Crystal; Symmetry; Case; Method; Remark; Substitution energy [eV]
MoSeTe; No. 187; bismuth substitutional on tellurium, 1/8 substitution; LDA; doubtful: it includes the strain energy of another functional's geometry; 1.3